Computed values

[SevenNet-0 (machine-learned potential)] AlO6ScZn3 [R3m], neutral missing O atom (site 6 of 6), 33-atom supercell, referenced to the pure elements: energy of formation = 6.2 eV